When V_N + F near the Al₂SiO₅/GaN(0001) interface (1.5 Å inside GaN from interface 1, Al₂SiO₅/GaN on the (0001) Ga face) is calculated with r²SCAN (remark: one site in one model; the defect moves or rebonds away from this site; includes a wider rearrangement of the stack; not checked against measurements), the F passivation (binding) energy vs. interstitial F at 5.1 Å depth in GaN, EF − E_VBM = 0 in GaN, positive if bound is 2.49 eV and the F trapping energy relative to the F interstitial 5.1 Å into GaN (positive = bound), EF at the gap center of GaN is 2.49 eV.